Calculated properties

compound, symmetry, system, method, remark, substitution energy [eV]
rhombohedral ordered K₀.₅Li₀.₅Ta₀.₅Nb₀.₅O₃, "R3, rhombohedral", "Sr_K, 1-in-4 replacement", PET-OMat-S+D3(BJ) (machine-learned potential), -, -2.39
AlB2-type hafnium diboride, "P6/mmm, hexagonal", "substitutional vanadium on the Hf site, 1-in-8 replacement", PET-OMAD-S (machine-learned potential), -, 1.25
orthorhombic ordered Ge₀.₂₅Si₀.₇₅, "Pmma, orthorhombic", "Ga_Si (site 3 of 3), 1-in-24 replacement", PBEsol, -, 0.58
HfC, P63/mmc, "Al substituting for Hf, 1 in 16", MACE-MPA-0 (machine-learned potential), -, 2.57
HfZrS3Te, P3m1, "Ta substituting for Hf, 1 in 4", r2SCAN+D3(BJ), -, 2.63
trigonal ordered Cd₀.₅Zn₀.₅Se, "P3m1, trigonal", "Te_Se (next to 3 Cd and 1 Zn), 1-in-18 replacement", PBE+D3(BJ), doubtful: it includes the strain energy of another functional's geometry, 0.71
Zr2InN, P63/mmc, "Ge substituting for In, 1 in 8", PBEsol, -, -0.15
trigonal SnTiS₃Se, "P3m1, trigonal", "substitutional vanadium on the Ti site, 1-in-4 replacement", PBE, doubtful: it includes the strain energy of another functional's geometry, 1.62
rhombohedral ordered Mg₀.₈Zn₀.₂O, "R-3m, rhombohedral", "Al_Zn, 1-in-4 replacement", MACE-MPA-0 (machine-learned potential), -, -1.26
hexagonal MoSiC₂, "P6₃mc, hexagonal", "N_C (next to 3 Mo and 1 Si), 1-in-16 replacement", PET-OMat-S (machine-learned potential), -, -1.57
triclinic ordered Si₀.₅Ge₀.₅, "P1, triclinic", "Al_Si (site 3 of 6), 1-in-12 replacement", PBEsol, doubtful: it includes the strain energy of another functional's geometry, 0.68
rhombohedral NbTi₂Hf₂N₅, "R3m, rhombohedral", "Ta_Nb, 1-in-4 replacement", PBEsol, -, 0.14